| Formula | Symmetry | Theory | CBM effective mass [m0] |
|---|---|---|---|
| NaGaO₂ (sodium gallate) | R-3m | r²SCAN | 0.33 |
| ScOBr | P4/nmm | r2SCAN+D4 | 2.63 |
| KInO₂ | R-3m | r²SCAN | 0.33 |
| KGaO₂ (potassium metagallate) | R-3m | r²SCAN | 0.35 |
| TiNBr (titanium nitride bromide) | R-3m | r2SCAN+D4 | 1.26 |
| α-hafnium nitride bromide | - | r2SCAN+D4 | 0.53 |
| KSbSe2 | C2/c | r2SCAN+rVV10 | 0.50 |